Relaxed structures from a DFT study of interstitial C near the interface of SiO2 on Si(001) (model 2)

They can include metastable forms and reference structures, such as a clean host or a free molecule. Learned potentials proposed many of the starting structures, and made any amorphous part.

A periodic cell (CH6O84Si167, charge +1, net moment 1 μB), relaxed in r2SCAN:
258
Lattice="12.1738 0 0 0 12.1738 0 0.0833 -0.0539 29.9199" pbc="T T T"
H 12.154 8.184 0.056
Si 9.086 6.948 0.193
Si 7.028 10.739 0.529
Si 4.135 5.242 0.683
O 7.87 7.926 0.663
Si 0.952 0.397 0.813
O 8.632 5.57 0.914
H 3.534 1.222 1.149
Si 10.073 2.998 1.067
O 3.898 6.798 1.062
Si 11.184 7.751 1.078
O 2.064 11.415 1.145
Si 4.92 1.751 1.228
Si 0.04 4.083 1.211
Si 10.924 11.634 1.249
Si 7.332 8.84 1.931
O 3.008 9.096 1.886
Si 6.163 0.044 2.208
Si 8.754 4.585 2.215
Si 1.151 2.326 2.292
Si 4.753 3.749 2.38
Si 12.073 6.061 2.448
Si 3.563 7.647 2.413
Si 9.94 1.145 2.469
Si 11.015 9.648 2.456
Si 2.534 10.559 2.454
Si 6.76 4.27 3.524
Si 5.609 8 3.504
Si 7.95 0.655 3.622
Si 9.052 9.185 3.609
Si 4.375 11.492 3.612
Si 2.97 2.998 3.68
Si 1.813 6.671 3.693
Si 10.293 5.455 3.807
Si 0.655 10.217 3.822
Si 11.664 1.807 3.865
Si 6.154 6.125 4.885
Si 3.698 1.158 4.97
Si 7.332 2.474 4.973
Si 2.413 4.838 5.042
Si 9.663 7.348 5.032
Si 4.961 9.712 5.014
Si 8.516 10.99 5.005
Si 10.995 3.655 5.143
Si 0.07 12.103 5.121
Si 1.246 8.426 5.161
Si 5.512 1.829 6.334
Si 4.315 5.485 6.294
Si 1.918 0.559 6.411
Si 9.135 3.033 6.406
Si 7.881 6.705 6.391
Si 11.524 7.887 6.424
Si 3.125 9.095 6.4
Si 6.732 10.358 6.394
Si 10.358 11.537 6.393
Si 0.64 4.27 6.472
Si 6.123 0.012 7.722
Si 9.763 1.197 7.742
Si 4.909 3.663 7.692
Si 8.524 4.872 7.742
Si 3.714 7.275 7.739
Si 1.279 2.4 7.756
Si 12.172 6.088 7.804
Si 7.31 8.531 7.759
Si 10.963 9.73 7.775
Si 2.507 10.921 7.775
Si 7.946 0.596 9.091
Si 11.611 1.778 9.095
Si 3.103 3.041 9.093
Si 6.71 4.257 9.101
Si 10.343 5.458 9.127
Si 1.865 6.715 9.106
Si 5.5 7.926 9.13
Si 9.135 9.123 9.119
Si 0.642 10.339 9.116
Si 4.329 11.569 9.112
Si 7.303 2.402 10.44
Si 10.974 3.599 10.433
Si 2.493 4.879 10.438
Si 3.714 1.214 10.469
Si 6.13 6.097 10.465
Si 9.757 7.306 10.467
Si 1.262 8.534 10.493
Si 4.912 9.764 10.497
Si 8.543 10.963 10.472
Si 0.038 12.15 10.508
Si 0.641 4.246 11.742
Si 1.909 0.566 11.836
Si 9.141 2.971 11.772
Si 4.315 5.487 11.82
Si 7.945 6.737 11.835
Si 11.574 7.929 11.823
Si 5.514 1.813 11.864
Si 3.08 9.179 11.857
Si 6.734 10.405 11.854
Si 10.368 11.512 11.864
Si 1.331 2.46 13.088
Si 8.536 4.817 13.067
Si 0.043 6.066 13.093
Si 3.737 7.338 13.148
Si 9.651 1.155 13.192
Si 4.951 3.672 13.192
Si 7.407 8.617 13.193
Si 6.046 -0.005 13.284
Si 10.992 9.706 13.281
Si 2.457 10.949 13.311
Si 11.658 1.7 14.304
Si 10.332 5.487 14.41
Si 1.856 6.725 14.404
Si 3.116 3.072 14.522
Si 6.805 4.292 14.546
Si 5.582 8.012 14.486
Si 7.835 0.584 14.682
Si 9.184 9.147 14.698
Si 0.617 10.312 14.683
Si 4.252 11.535 14.741
Si 10.944 3.526 15.489
Si 2.706 5.037 15.743
Si 6.496 6.276 15.764
Si 12.075 0.053 15.911
Si 9.537 7.112 15.909
Si 1.236 8.38 15.94
Si 3.577 1.286 15.975
Si 7.345 2.519 16.006
Si 4.896 9.63 16.084
Si 8.453 10.946 16.138
O 7.996 6.669 16.438
Si 4.444 6.179 16.944
Si 10.077 0.132 17.228
Si 1.575 0.986 17.229
C 10.847 3.095 17.217
Si 11.653 7.336 17.177
Si 3.286 8.287 17.249
Si 5.362 2.084 17.3
Si 9.191 2.394 17.577
Si 6.722 10.03 17.562
Si 1.391 4.822 17.71
O 0.269 6.024 17.787
Si 0.271 2.85 18.103
O 4.676 3.265 18.198
O 5.992 1 18.333
H 1.898 0.081 18.356
O 11.334 8.272 18.458
Si 4.149 4.726 18.691
O 2.518 4.81 18.925
O 3.025 8.539 18.852
Si 5.99 11.712 19.026
O 8.662 2.822 19.062
O 8.836 7.815 19.311
O 9.774 10.177 19.344
Si 7.309 8.447 19.355
Si 10.477 11.632 19.422
O 6.233 7.234 19.546
Si 10.213 8.647 19.544
O 4.492 11.464 19.602
O 0.101 2.698 19.715
O 12.029 11.614 19.91
O 4.895 5.037 20.088
O 7.054 11.745 20.241
O 9.62 0.244 20.546
Si 2.914 8.379 20.469
H 7.22 9.268 20.581
Si 8.679 3.013 20.676
Si 5.362 6.463 20.699
O 2.283 0.075 20.822
O 1.407 7.97 20.878
O 4.031 7.333 21.012
O 10.923 8.569 20.974
Si 3.624 11.335 20.962
O 8.022 4.42 21.113
Si 8.132 0.258 21.219
Si 11.764 2.687 21.248
O 3.215 9.795 21.161
Si 0.718 12.082 21.221
O 10.179 2.954 21.256
O 7.806 1.835 21.365
Si 12.191 7.873 21.703
O 0.072 1.257 21.827
O 11.78 6.319 21.755
O 6.264 6.13 22.003
O 0.219 3.819 22.193
O 4.543 11.766 22.21
O 0.666 10.939 22.333
Si 7.186 4.86 22.442
H 8.117 11.753 22.51
O 6.301 3.592 22.912
Si 12.036 5.223 22.9
O 0.096 8.581 23.166
Si 12.21 10.151 23.581
O 8.182 5.239 23.664
O 1.14 5.729 23.727
Si 4.568 -0.009 23.776
O 4.884 1.565 23.829
O 10.698 10.704 23.795
O 10.785 5.214 23.908
Si 6 2.655 24.196
O 3.114 11.835 24.401
Si 9.42 4.763 24.608
O 5.709 11.367 24.583
O 9.519 3.148 24.723
O 7.288 1.859 24.795
O 8.195 10.563 24.786
O 6.277 8.838 24.936
O 0.947 10.409 24.899
O 5.584 6.284 25.007
Si 9.704 11.061 25.028
O 3.199 5.19 25.097
O 9.605 0.506 25.197
Si 1.609 5.369 25.214
O 5.405 3.66 25.303
Si 6.698 10.348 25.334
Si 8.788 1.892 25.422
Si 2.372 10.916 25.497
O 0.926 3.944 25.628
Si 4.697 5.067 25.607
Si 6.045 7.564 25.887
O 3.318 9.665 25.891
O 9.262 5.437 26.079
O 1.22 6.6 26.196
O 10.309 10.178 26.237
O 2.889 2.392 26.527
O 7.413 7.232 26.68
O 0.431 1.525 26.834
Si 1.366 2.873 26.77
O 2.136 11.717 26.877
O 8.725 2.194 27.008
O 4.883 7.892 26.963
O 6.63 10.517 26.962
H 3.618 2.618 27.115
O 4.697 5.189 27.22
Si 8.304 6.014 27.255
Si 3.735 8.965 27.3
O 12.011 8.483 27.512
Si 1.079 7.407 27.594
Si 11.124 9.855 27.583
Si 0.902 0.201 27.678
O 7.31 4.818 27.745
O 2.426 8.255 27.928
O 12.006 11.184 27.884
O 5.448 2.917 28.105
O 1.195 3.661 28.156
Si 5.788 4.508 28.188
O 5.495 0.284 28.267
O 4.399 10.039 28.333
Si 5.813 10.854 28.35
O 9.293 0.134 28.487
Si 8.87 1.698 28.524
O 9.165 6.591 28.508
O 0.923 6.251 28.738
O 9.995 9.764 28.77
Si 5.866 1.66 29.048
O 1.296 0.724 29.165
O 7.462 1.784 29.311
Si 1.342 4.767 29.3
O 9.875 2.636 29.379
Si 9.393 11.081 29.581
O 5.547 5.102 29.665
O 2.909 4.72 29.768

A periodic cell (CH6O84Si167, charge +2), relaxed in r2SCAN:
258
Lattice="12.1738 0 0 0 12.1738 0 0.0833 -0.0539 29.9199" pbc="T T T"
H 12.167 8.183 0.061
Si 9.092 6.933 0.186
Si 7.025 10.73 0.522
Si 4.143 5.238 0.679
O 7.88 7.908 0.676
Si 0.958 0.392 0.809
O 8.648 5.551 0.909
Si 10.083 2.986 1.065
O 3.912 6.794 1.07
Si 11.19 7.741 1.071
H 3.537 1.215 1.157
Si 4.925 1.743 1.222
Si 0.048 4.072 1.201
O 2.066 11.408 1.152
Si 10.928 11.626 1.249
Si 7.337 8.835 1.925
O 3.008 9.088 1.904
Si 6.168 0.035 2.204
Si 8.763 4.574 2.214
Si 1.158 2.319 2.289
Si 4.761 3.741 2.375
Si 12.08 6.049 2.441
Si 3.572 7.64 2.417
Si 9.943 1.131 2.472
Si 11.012 9.634 2.452
Si 2.536 10.554 2.458
Si 6.765 4.262 3.522
Si 5.621 7.991 3.516
Si 7.954 0.648 3.624
Si 9.054 9.175 3.62
Si 4.384 11.488 3.616
Si 2.979 2.99 3.675
Si 1.811 6.657 3.699
Si 10.303 5.446 3.807
Si 0.65 10.214 3.829
Si 11.669 1.805 3.861
Si 6.162 6.114 4.887
Si 3.706 1.152 4.971
Si 7.337 2.467 4.974
Si 2.424 4.825 5.043
Si 9.669 7.335 5.032
Si 4.965 9.703 5.014
Si 8.518 10.982 5.008
Si 11.004 3.648 5.146
Si 0.068 12.097 5.123
Si 1.248 8.415 5.158
Si 5.518 1.827 6.335
Si 4.319 5.48 6.297
Si 1.921 0.561 6.408
Si 9.137 3.031 6.405
Si 7.883 6.7 6.396
Si 11.524 7.884 6.427
Si 3.127 9.092 6.403
Si 6.735 10.358 6.399
Si 10.36 11.536 6.4
Si 0.644 4.267 6.475
Si 6.126 0.009 7.725
Si 9.764 1.196 7.744
Si 4.914 3.658 7.694
Si 8.53 4.867 7.745
Si 3.716 7.266 7.742
Si 1.285 2.396 7.759
Si 12.181 6.085 7.805
Si 7.31 8.525 7.76
Si 10.966 9.724 7.778
Si 2.506 10.915 7.773
Si 7.947 0.599 9.094
Si 11.611 1.78 9.093
Si 3.105 3.043 9.092
Si 6.711 4.258 9.102
Si 10.345 5.462 9.127
Si 1.865 6.718 9.11
Si 5.501 7.929 9.135
Si 9.134 9.126 9.118
Si 0.644 10.342 9.115
Si 4.329 11.572 9.107
Si 7.303 2.403 10.442
Si 10.979 3.601 10.432
Si 2.494 4.877 10.439
Si 3.715 1.212 10.466
Si 6.133 6.095 10.47
Si 9.759 7.307 10.468
Si 1.264 8.536 10.495
Si 4.909 9.764 10.499
Si 8.545 10.962 10.472
Si 0.038 12.151 10.507
Si 0.641 4.249 11.742
Si 1.912 0.569 11.828
Si 9.14 2.978 11.768
Si 4.31 5.491 11.82
Si 7.947 6.746 11.837
Si 11.576 7.938 11.822
Si 5.512 1.818 11.862
Si 3.078 9.187 11.859
Si 6.733 10.413 11.851
Si 10.367 11.518 11.863
Si 1.33 2.456 13.087
Si 8.54 4.818 13.074
Si 0.041 6.07 13.092
Si 9.65 1.16 13.189
Si 4.946 3.675 13.189
Si 3.736 7.341 13.152
Si 7.404 8.622 13.193
Si 6.045 0 13.282
Si 10.991 9.713 13.282
Si 2.455 10.957 13.312
Si 11.659 1.7 14.292
Si 10.336 5.495 14.409
Si 1.851 6.736 14.404
Si 3.111 3.078 14.522
Si 6.795 4.296 14.546
Si 5.578 8.024 14.488
Si 7.832 0.595 14.682
Si 9.182 9.158 14.697
Si 0.615 10.325 14.686
Si 4.251 11.541 14.739
Si 10.941 3.519 15.499
Si 2.704 5.044 15.741
Si 6.492 6.283 15.764
Si 12.063 0.063 15.916
Si 9.535 7.118 15.907
Si 1.233 8.391 15.941
Si 3.568 1.289 15.974
Si 7.327 2.526 16.007
Si 4.897 9.642 16.085
Si 8.45 10.957 16.138
O 7.994 6.674 16.43
Si 4.441 6.184 16.946
Si 10.067 0.155 17.239
Si 1.57 0.992 17.227
C 10.819 3.085 17.21
Si 11.65 7.343 17.179
Si 5.352 2.087 17.302
Si 3.285 8.295 17.251
Si 9.168 2.408 17.589
Si 6.723 10.038 17.566
Si 1.384 4.824 17.704
O 0.268 6.029 17.775
Si 0.239 2.853 18.089
O 4.664 3.269 18.195
O 5.989 1.004 18.327
H 1.902 0.108 18.367
O 11.331 8.273 18.459
Si 4.141 4.728 18.694
O 3.022 8.545 18.85
O 2.508 4.809 18.919
Si 5.99 11.72 19.03
O 8.633 2.819 19.072
O 8.834 7.825 19.312
O 9.776 10.188 19.325
Si 7.306 8.45 19.362
Si 10.478 11.642 19.431
O 6.229 7.239 19.546
Si 10.211 8.658 19.545
O 4.493 11.467 19.602
O 0.09 2.708 19.7
O 12.032 11.619 19.909
O 4.889 5.043 20.087
O 7.06 11.755 20.237
Si 2.909 8.385 20.469
O 9.622 0.24 20.563
H 7.213 9.278 20.582
Si 8.669 3.016 20.688
Si 5.357 6.468 20.701
O 2.285 0.082 20.818
O 1.401 7.977 20.87
O 4.025 7.337 21.009
O 10.921 8.588 20.974
Si 3.624 11.34 20.964
O 8.013 4.423 21.12
Si 8.132 0.258 21.231
Si 11.76 2.697 21.238
O 10.175 2.959 21.247
O 3.212 9.801 21.158
Si 0.721 12.091 21.221
O 7.808 1.835 21.386
Si 12.187 7.885 21.701
O 0.074 1.27 21.816
O 11.772 6.333 21.753
O 6.257 6.135 22.005
O 0.219 3.833 22.175
O 4.545 11.766 22.21
O 0.668 10.954 22.338
Si 7.178 4.865 22.45
H 8.107 11.742 22.515
O 6.292 3.599 22.92
Si 12.033 5.231 22.892
O 0.1 8.59 23.163
Si 12.212 10.159 23.581
O 8.177 5.243 23.67
O 1.138 5.73 23.722
Si 4.568 -0.01 23.776
O 4.882 1.564 23.829
O 10.699 10.708 23.795
O 10.783 5.212 23.9
Si 5.996 2.655 24.199
O 3.115 11.833 24.403
Si 9.419 4.763 24.604
O 5.71 11.368 24.585
O 9.517 3.149 24.723
O 7.284 1.861 24.8
O 8.197 10.558 24.785
O 6.275 8.835 24.932
O 0.945 10.411 24.904
O 5.584 6.28 25.007
Si 9.704 11.062 25.027
O 3.195 5.189 25.102
O 9.601 0.506 25.2
Si 1.605 5.366 25.209
O 5.397 3.655 25.312
Si 6.699 10.344 25.327
Si 8.785 1.893 25.421
Si 2.373 10.914 25.497
O 0.923 3.941 25.625
Si 4.693 5.066 25.607
Si 6.046 7.562 25.883
O 3.318 9.661 25.891
O 9.268 5.437 26.078
O 1.213 6.594 26.195
O 10.31 10.182 26.24
O 2.885 2.368 26.519
O 7.415 7.232 26.678
O 0.428 1.522 26.839
Si 1.368 2.865 26.761
O 2.138 11.71 26.881
O 8.725 2.191 27.011
O 4.887 7.888 26.963
O 6.632 10.511 26.96
H 3.626 2.632 27.074
O 4.696 5.186 27.223
Si 8.307 6.013 27.247
Si 3.735 8.958 27.297
O 12.013 8.481 27.516
Si 1.08 7.403 27.589
Si 11.128 9.853 27.58
Si 0.903 0.197 27.676
O 7.314 4.818 27.744
O 2.428 8.246 27.928
O 12.007 11.181 27.895
O 5.456 2.915 28.105
O 1.213 3.656 28.15
Si 5.793 4.507 28.183
O 5.496 0.279 28.267
O 4.398 10.032 28.334
Si 5.809 10.848 28.338
O 9.298 0.127 28.492
Si 8.871 1.692 28.522
O 9.167 6.588 28.504
O 0.922 6.248 28.739
O 10 9.754 28.772
Si 5.871 1.656 29.041
O 1.299 0.719 29.167
O 7.466 1.772 29.316
Si 1.348 4.765 29.289
O 9.88 2.624 29.383
Si 9.396 11.07 29.575
O 5.552 5.097 29.664
O 2.909 4.724 29.778

A periodic cell (CH6O84Si167, charge +2), relaxed in r2SCAN:
258
Lattice="12.1738 0 0 0 12.1738 0 0.0833 -0.0539 29.9199" pbc="T T T"
H 12.146 8.192 0.071
Si 9.077 6.949 0.2
Si 7.02 10.748 0.528
Si 4.119 5.242 0.676
O 7.866 7.935 0.665
Si 0.946 0.402 0.804
O 8.613 5.58 0.931
H 3.528 1.222 1.135
Si 10.064 2.998 1.058
O 3.869 6.794 1.067
Si 11.173 7.751 1.084
Si 4.914 1.752 1.214
Si 0.028 4.083 1.212
O 2.049 11.415 1.152
Si 10.915 11.637 1.244
Si 7.319 8.848 1.923
O 2.986 9.093 1.906
Si 6.152 0.048 2.204
Si 8.741 4.578 2.215
Si 1.14 2.325 2.289
Si 4.743 3.747 2.371
Si 3.546 7.643 2.415
Si 9.923 1.142 2.463
Si 12.057 6.057 2.453
Si 10.992 9.648 2.453
Si 2.516 10.561 2.458
Si 6.744 4.262 3.523
Si 5.601 7.993 3.507
Si 7.938 0.656 3.624
Si 9.035 9.181 3.62
Si 4.367 11.496 3.612
Si 2.961 2.997 3.671
Si 1.79 6.662 3.704
Si 10.277 5.445 3.812
Si 0.628 10.223 3.83
Si 11.649 1.811 3.858
Si 6.138 6.115 4.881
Si 3.686 1.16 4.965
Si 7.316 2.47 4.977
Si 2.403 4.828 5.042
Si 9.642 7.337 5.03
Si 4.944 9.705 5.002
Si 8.496 10.987 5.004
Si 10.981 3.649 5.149
Si 0.044 12.105 5.121
Si 1.225 8.422 5.156
Si 5.497 1.825 6.337
Si 4.297 5.479 6.296
Si 1.902 0.572 6.399
Si 9.114 3.033 6.41
Si 7.854 6.697 6.394
Si 11.497 7.882 6.423
Si 3.108 9.093 6.394
Si 6.713 10.359 6.392
Si 10.338 11.541 6.399
Si 0.623 4.269 6.475
Si 6.103 0.004 7.723
Si 9.735 1.195 7.75
Si 4.894 3.659 7.693
Si 8.505 4.87 7.749
Si 3.69 7.268 7.734
Si 7.274 8.524 7.749
Si 1.264 2.399 7.756
Si 12.157 6.088 7.804
Si 10.941 9.722 7.765
Si 2.493 10.923 7.751
Si 7.918 0.593 9.102
Si 11.589 1.782 9.088
Si 3.086 3.039 9.092
Si 6.684 4.254 9.11
Si 10.317 5.47 9.13
Si 1.841 6.72 9.108
Si 5.466 7.926 9.13
Si 9.1 9.127 9.097
Si 0.634 10.345 9.079
Si 4.31 11.561 9.106
Si 10.953 3.603 10.427
Si 2.471 4.875 10.433
Si 3.701 1.203 10.456
Si 7.273 2.398 10.456
Si 6.098 6.098 10.466
Si 9.723 7.325 10.459
Si 1.252 8.557 10.476
Si 4.871 9.752 10.505
Si 8.516 10.945 10.467
Si 12.2 12.135 10.474
Si 0.613 4.251 11.736
Si 1.899 0.541 11.801
Si 9.119 2.974 11.773
Si 4.281 5.481 11.825
Si 7.905 6.754 11.828
Si 11.544 8.01 11.777
Si 6.701 10.391 11.847
Si 10.364 11.501 11.823
Si 5.48 1.805 11.884
Si 3.047 9.17 11.887
Si 1.31 2.417 13.045
Si 12.164 6.136 13
Si 9.687 1.131 13.148
Si 8.496 4.829 13.056
Si 4.898 3.67 13.208
Si 3.682 7.303 13.181
Si 7.344 8.608 13.212
Si 6.052 -0.022 13.285
Si 10.973 9.744 13.305
Si 2.445 10.961 13.329
Si 11.662 1.692 14.287
Si 10.295 5.603 14.306
Si 1.751 6.717 14.389
Si 3.043 3.042 14.515
Si 5.514 7.979 14.517
Si 7.901 0.557 14.626
Si 6.77 4.256 14.55
Si 9.127 9.175 14.687
Si 0.603 10.385 14.73
Si 4.272 11.516 14.755
Si 11.096 3.671 15.316
Si 2.261 4.891 15.74
Si 6.319 6.197 15.796
Si 7.526 2.488 15.92
Si 9.38 7.126 15.874
Si 1.139 8.385 15.926
Si 12.173 0.181 16.009
Si 3.702 1.306 15.967
Si 4.852 9.588 16.122
Si 8.491 10.985 16.157
O 7.849 6.642 16.403
Si 4.07 6.006 16.989
C 10.8 3.585 17.06
Si 11.46 7.408 17.11
Si 5.62 2.046 17.205
Si 10.154 0.195 17.259
Si 1.81 0.979 17.342
Si 0.213 4.479 17.337
Si 3.173 8.239 17.268
Si 9.405 2.532 17.523
Si 6.731 10.011 17.559
O 12.123 6.042 17.739
O 5.289 3.393 18.043
O 6.072 0.927 18.278
H 2.128 12.031 18.261
O 11.263 8.404 18.365
Si 1.445 2.994 18.644
Si 4.248 4.442 18.708
O 2.975 8.559 18.861
O 8.764 2.892 18.983
Si 6.045 11.684 19.049
O 2.88 3.635 19.062
O 8.829 7.828 19.302
Si 7.285 8.406 19.321
O 9.762 10.212 19.436
Si 10.509 11.648 19.447
O 6.233 7.16 19.453
Si 10.197 8.673 19.54
O 4.546 11.477 19.637
O 12.076 11.638 19.893
O 0.556 2.782 19.968
O 4.891 4.977 20.085
O 7.119 11.764 20.253
Si 2.932 8.367 20.478
O 9.69 0.272 20.584
Si 8.815 3.062 20.601
Si 5.38 6.415 20.641
H 7.127 9.206 20.556
O 2.317 0.058 20.851
O 1.441 7.936 20.915
O 10.954 8.482 20.929
O 4.061 7.303 20.959
Si 3.664 11.321 20.988
O 10.353 2.974 21.076
O 8.167 4.452 21.112
Si 8.19 0.316 21.218
O 3.262 9.776 21.169
Si 0.748 12.05 21.236
O 7.913 1.906 21.292
Si 11.906 2.678 21.357
Si 12.206 7.814 21.703
O 11.83 6.247 21.756
O 0.086 1.196 21.896
O 6.312 6.105 21.931
O 4.577 11.745 22.241
O 0.678 10.86 22.295
O 0.207 3.753 22.444
Si 7.248 4.853 22.401
H 8.134 11.869 22.538
O 6.356 3.578 22.852
Si 12.043 5.231 22.985
O 12.236 8.536 23.163
Si 12.213 10.112 23.564
O 8.183 5.244 23.669
Si 4.588 0.004 23.796
O 4.912 1.579 23.818
O 1.147 5.79 23.775
O 10.713 10.696 23.781
O 10.778 5.308 23.967
Si 6.043 2.667 24.154
O 3.126 11.852 24.411
Si 9.417 4.789 24.624
O 5.719 11.396 24.632
O 9.556 3.173 24.719
O 7.329 1.87 24.758
O 8.211 10.59 24.792
O 0.963 10.388 24.871
O 5.596 6.316 24.995
O 6.295 8.86 24.954
Si 9.728 11.073 25.015
O 3.228 5.176 25.077
O 9.646 0.522 25.18
Si 1.647 5.385 25.238
O 5.462 3.686 25.26
Si 6.721 10.368 25.35
Si 8.822 1.905 25.4
Si 2.373 10.916 25.485
O 0.951 3.963 25.639
Si 4.73 5.078 25.578
Si 6.048 7.583 25.895
O 3.319 9.668 25.896
O 9.242 5.439 26.101
O 1.285 6.605 26.242
O 10.331 10.191 26.229
O 2.886 2.386 26.582
O 7.402 7.239 26.71
O 0.428 1.536 26.836
Si 1.363 2.884 26.782
O 2.118 11.712 26.866
O 8.736 2.195 26.991
O 4.88 7.9 26.969
O 6.665 10.522 26.984
H 3.623 2.672 27.132
O 4.716 5.192 27.195
Si 8.295 6.021 27.274
Si 3.737 8.978 27.307
O 12.023 8.494 27.523
Si 1.099 7.426 27.622
Si 11.131 9.863 27.58
Si 0.898 0.209 27.672
O 7.316 4.82 27.779
O 11.999 11.197 27.902
O 2.435 8.285 27.967
O 5.439 2.928 28.104
O 1.154 3.676 28.163
Si 5.786 4.518 28.185
O 5.501 0.294 28.261
O 4.409 10.055 28.334
Si 5.82 10.866 28.346
O 9.285 0.138 28.485
Si 8.869 1.705 28.507
O 9.168 6.596 28.521
O 0.924 6.274 28.772
O 9.993 9.765 28.763
Si 5.868 1.671 29.036
O 1.298 0.729 29.163
O 7.463 1.8 29.298
Si 1.327 4.778 29.304
O 9.878 2.634 29.373
Si 9.389 11.08 29.567
O 5.527 5.116 29.66
O 2.895 4.709 29.769
